Calculated properties

interstitial F in amorphous InGaZnO4 of low density (5.53 g/cm³) (charge -1, as a fluoride ion, with F bonded to In at 2.20 Å, In at 2.20 Å, Zn at 2.30 Å) was studied in r2SCAN meta-GGA (remark: a learned potential made the glass), where its highest harmonic wavenumber of the defect's atoms, with the host held equals 348 cm-1 and its Bader charge of that F equals -0.80 e.